DFT results

formula & symmetry & functional & remark & energy relative to competing phases [meV per atom] \\
\hline
FePt$_{15}$Se$_{16}$ & Fmm2, No. 42 & r2SCAN & with spin-orbit coupling & 66 \\
Bi$_2$MgHfO$_6$ & R3, No. 146 & r2SCAN & with spin-orbit coupling & 45 \\
Ti$_2$WPd & Fm$\bar{3}$m, No. 225 & r2SCAN & with spin-orbit coupling & 84 \\
NaCuTe & P4/nmm, No. 129 & r2SCAN+rVV10 & with spin-orbit coupling & 34 \\